## SrNiRuO6 (C2), (001) surface, ending in half a plane of Sr over 3 O, from the bulk band edges
HSE06 results
electron affinity (EA): 3.0 eV

## YSbF$_{8}$ (P2$_{1}$/m), (001)-oriented surface, half a plane of F termination above half a plane of F and Sb, from the bulk band edges
r2SCAN results
electron affinity (EA): 5.3 eV

## NaFe(SO4)F·2H2O (P21/m), (001) surface, ending in O over O and 2 H, from the bulk band edges
r²SCAN+U results
electron affinity (EA): 2.0 eV

## MgCd3O4 (P-43m), (210) surface, ending in Cd (out of MgCd) over O, half a plane of Cd and O, from the bulk band edges
r2SCAN results
electron affinity (EA): 4.6 eV

## Ca$_{11}$InSb$_{9}$ (Iba2), (100)-oriented surface, 2 Ca termination above Sb, from the bulk band edges
r²SCAN+rVV10 results
electron affinity (EA): 2.7 eV

## CaSiO$_{3}$-walstromite, (100)-oriented surface, O (out of CaO) termination above O, Ca (out of CaO) and SiO, from the bulk band edges
r2SCAN results
electron affinity (EA): 2.2 eV

## Aurivillius-phase SrBi$_{2}$Ta$_{2}$O$_{9}$ (Cmc2$_{1}$), (100)-oriented surface, half a plane of O termination above Bi, from the bulk band edges
r2SCAN results
electron affinity (EA): 5.0 eV
experiment: SrBi2Ta2O9 (Cmc21): electron affinity = 3.4 eV (film, XPS)

## MgGa2GeN4 (I-42m), (110) surface, ending in N over 2 Ga, from the bulk band edges
r2SCAN results
electron affinity (EA): 3.9 eV

## Mo3Se4S2 (P3m1), (0001) surface, ending in Se over Mo, Se and S, from the bulk band edges
r²SCAN+rVV10 results
electron affinity (EA): 4.8 eV

## BeAs$_{2}$ (C2/c), (110)-oriented surface, 2 As termination above BeAs, from the bulk band edges
HSE06 results
electron affinity (EA): 4.5 eV

## GaAlO$_{3}$ (Pna2$_{1}$), (010)-oriented surface, 2 O termination above Ga, from the bulk band edges
r2SCAN results
electron affinity (EA): 3.9 eV

## AgBS$_{2}$ (I-42d), (103)-oriented surface, half a plane of S termination above Ag, from the bulk band edges
r2SCAN results
electron affinity (EA): 3.6 eV

## K$_{2}$BeF$_{4}$ (Pnma), (100)-oriented surface, KF termination above K, from the bulk band edges
r2SCAN results
electron affinity (EA): -0.3 eV

## MgMnGe$_{2}$O$_{6}$ (C2/c), (010)-oriented surface, MgO$_{2}$ termination above MnGe$_{2}$O$_{2}$, from the bulk band edges
HSE06 results
electron affinity (EA): 3.5 eV

## ordered GeSe$_{1.5}$S$_{0.5}$ (Cm), (20-1)-oriented surface, Se termination above S, from the bulk band edges
r²SCAN+rVV10 results
electron affinity (EA): 4.7 eV

## Ca$_{4}$Ru$_{2}$O$_{9}$ (P2$_{1}$/c), (100)-oriented surface, half a plane of Ca termination above O and Ca, from the bulk band edges
r2SCAN results
electron affinity (EA): 1.6 eV

## orthorhombic Ca$_{2}$Si (Pnma), (001)-oriented surface, Ca termination above Si, from the bulk band edges
r2SCAN results
electron affinity (EA): 2.1 eV

## Ba2LaFe3O9 (P-3m1), (01-12) surface, ending in half a plane of O over LaFeO, from the bulk band edges
r2SCAN results
electron affinity (EA): 4.5 eV

## MgIrF$_{6}$ (R-3), (10-11)-oriented surface, half a plane of Mg termination above F, from the bulk band edges
HSE06 results
electron affinity (EA): 6.7 eV

## K3O(NO2) (I4cm), (100) surface, ending in K over O, from the bulk band edges
r2SCAN results
electron affinity (EA): 1.6 eV

## G-La2Si2O7 (P21/c), (001) surface, ending in 2 O over La and SiO, from the bulk band edges
r2SCAN results
electron affinity (EA): 1.5 eV

## Ba$_{3}$Mn$_{2}$IrO$_{9}$ (R-3m), (10-11)-oriented surface, BaO termination above Ba, from the bulk band edges
r2SCAN results
electron affinity (EA): 2.6 eV

## rhombohedral Cr$_{2}$S$_{3}$, (11-26)-oriented surface, 3 S termination above Cr, from the bulk band edges
r2SCAN results
electron affinity (EA): 5.1 eV

## Cs$_{2}$ReO$_{3}$Cl$_{3}$ (Pnma), (001)-oriented surface, CsOCl$_{2}$ termination above Cs, from the bulk band edges
HSE06 results
electron affinity (EA): 3.1 eV